Simulation summary

According to r2SCAN+rVV10, a surface Mg atom (bonded to 5 O; 2.2 Å below the adsorbate-free surface's top heavy atom) beside intact adsorbed SiHCl3 on pristine MgO (100) facet (θ = 0.71 nm⁻²) (remark: a bond of the surface opens) has a minimum Mg–O bond length of 2.02 angstrom and a maximum Mg–O bond length of 2.07 angstrom.